DFT results

We ran HSE on Cu₂Bi₅O₁₂ (C2/m) and found that its density of states within about 0.4 eV of the Fermi energy is 0.121 states/eV per atom, its degree of spin polarisation around E_F is -82.41 % and its max. atomic spin moment m_s is 1.072 μ_B.
We ran v2-sregTM on Ge_Si (next to 4 Hf, 4 Nb and 1 Zr) in HfZrNb₂Si₂ (I4mm) (1 in 10) and found that its density of states within about 0.4 eV of the Fermi energy is 0.495 states/eV per atom.
When Sn_Ga (4-fold site) in Sr₂Rh₄ZnGa₃ (C222) (1 in 9) is calculated with r²SCAN, the density of states within about 0.4 eV of the Fermi energy is 0.359 states/eV per atom.
When Zn_Au in Ba₂Au (I4₁/amd) (1 in 8) is calculated with GGA-PBEsol, the density of states within about 0.4 eV of the Fermi energy is 0.954 states/eV per atom.
We ran r²SCAN on Ge_Al in NiCu₂Al (I4/mmm) (11.1% Ge) and found that its density of states within about 0.4 eV of the Fermi energy is 0.413 states/eV per atom.
We ran r²SCAN on Hf substituting for Ta (site 2 of 3) in ZrTaC2 (P3m1) (1 in 9) and found that its density of states within about 0.4 eV of the Fermi energy is 0.244 states/eV per atom.
When H_O in LaNiO₃ (R-3c) (1 in 24) is calculated with HSE (remark: doubtful: the cells may differ in a second way, such as a distortion that only some of them made, so their differences needn't come from the stated change), the density of states within about 0.4 eV of the Fermi energy is 0.055 states/eV per atom and the max. atomic spin moment m_s is 1.483 μ_B.
We ran SCAN+rVV10 on Hf₄SSe₃Te₄ (Pm) and found that its density of states within about 0.4 eV of the Fermi energy is 0.140 states/eV per atom.
We ran r²SCAN on Si_Mo (q = 0) in Mo₂Si₃C₅ (Cm) (30-atom cell) and found that its density of states within about 0.4 eV of the Fermi energy is 0.238 states/eV per atom.
We ran r2SCAN+SOC on Ca_Ga (q = 0) in Ca₂Cu₃Ga (P6₃/mmc) (36-atom cell) and found that its density of states within about 0.4 eV of the Fermi energy is 0.476 states/eV per atom.
We ran DFT-LDA on Cd_Sn in CaZnSn (F-43m) (1 in 8) and found that its density of states within about 0.4 eV of the Fermi energy is 0.238 states/eV per atom.
We ran vdW-DF2 on Ta₂PdS₆ (C2/m) and found that its density of states within about 0.4 eV of the Fermi energy is 0.110 states/eV per atom.
When Vac_Zr (q = 0) (site 2 of 5) in HfZr₁₂Al₃ (P4/mmm) (32-atom cell) is calculated with r2SCAN+SOC, the density of states within about 0.4 eV of the Fermi energy is 1.003 states/eV per atom.
When D019 Ti₃Sn is calculated with optB88-vdW, the density of states within about 0.4 eV of the Fermi energy is 1.280 states/eV per atom.
When Sb_Ge in Mn₂Ge (P6₃/mmc) (1 in 12) is calculated with HSE, the density of states within about 0.4 eV of the Fermi energy is 0.317 states/eV per atom, the degree of spin polarisation around E_F is -29.16 %, the net spin magnetisation per cell is 79.16 μ_B and the max. atomic spin moment m_s is 3.550 μ_B.
When CaIrP (P2₁3) is calculated with DFT-LDA, the density of states within about 0.4 eV of the Fermi energy is 0.238 states/eV per atom.
We ran r2SCAN+SOC on Hf₂ZrN (Pnna) and found that its density of states within about 0.4 eV of the Fermi energy is 0.572 states/eV per atom.
We ran r²SCAN on Co_Si (q = 0) in Sc₂CoSi₂ (P4/mbm) (30-atom cell) and found that its density of states within about 0.4 eV of the Fermi energy is 0.595 states/eV per atom, its degree of spin polarisation around E_F is -6.90 %, its net spin magnetisation per cell is 6.963 μ_B and its max. atomic spin moment m_s is 1.558 μ_B.
We ran GGA-PBEsol on La_Sr in SrAgCu₂Sb₂ (P-3m1) (1 in 4) and found that its density of states within about 0.4 eV of the Fermi energy is 0.370 states/eV per atom.
We ran r²SCAN on Mg3Pt3In2 (P63/mcm) and found that its density of states within about 0.4 eV of the Fermi energy is 0.339 states/eV per atom.
When Cl_Se in rock salt scandium monoselenide (Fm-3m) (1 in 16) is calculated with GGA-PBEsol, the density of states within about 0.4 eV of the Fermi energy is 0.631 states/eV per atom.
When P_Se (3-fold site) in Sb₃Se₄ (R-3m) (1 in 16) is calculated with HSE03, the density of states within about 0.4 eV of the Fermi energy is 0.327 states/eV per atom.
When Va_V (q = 0) (13-fold site) in V₃Pd₂ (I4/mmm) (25-atom cell) is calculated with r²SCAN, the density of states within about 0.4 eV of the Fermi energy is 0.911 states/eV per atom.
When Nb_Ti (site 1 of 2) in Ti₃Rh₂NiGaAl₂ (Amm2) (11.1% Nb) is calculated with r2SCAN+rVV10, the density of states within about 0.4 eV of the Fermi energy is 0.479 states/eV per atom.
When Vac_Fe (q = 0) (site 1 of 3) in Fe₇Ir (I4/mmm) (32-atom cell) is calculated with r²SCAN, the density of states within about 0.4 eV of the Fermi energy is 0.662 states/eV per atom, the degree of spin polarisation around E_F is -52.53 %, the net spin magnetisation per cell is 78.14 μ_B and the max. atomic spin moment m_s is 2.970 μ_B.
We ran GGA-PBEsol on Fe3Co5 (P4mm) and found that its density of states within about 0.4 eV of the Fermi energy is 0.995 states/eV per atom, its degree of spin polarisation around E_F is -61.84 % and its max. atomic spin moment m_s is 2.712 μ_B.
When Ti₃C (Immm) is calculated with HSE, the density of states within about 0.4 eV of the Fermi energy is 0.574 states/eV per atom.
When N_C in TiMnGaC (P-6m2) (1 in 8) is calculated with r2SCAN+rVV10, the density of states within about 0.4 eV of the Fermi energy is 0.514 states/eV per atom, the degree of spin polarisation around E_F is 16.72 %, the net spin magnetisation per cell is 20.67 μ_B and the max. atomic spin moment m_s is 3.024 μ_B.
We ran r2SCAN+rVV10 on a neutral Sb-on-Sn antisite in SnSbTe3 (P-1) (30-atom cell) and found that its density of states within about 0.4 eV of the Fermi energy is 0.383 states/eV per atom.
We ran r²SCAN on Cd_In in Pd₈In₂Bi (Cmmm) (1 in 6) and found that its density of states within about 0.4 eV of the Fermi energy is 0.448 states/eV per atom.
We ran GGA-PBEsol on ScZr₉In₂ (P4/mmm) and found that its density of states within about 0.4 eV of the Fermi energy is 1.109 states/eV per atom.
We ran SOGGA on Ti₃Fe₈Pt (P3m1) (remark: doubtful) and found that its density of states within about 0.4 eV of the Fermi energy is 1.142 states/eV per atom, its degree of spin polarisation around E_F is -17.33 % and its max. atomic spin moment m_s is 2.047 μ_B.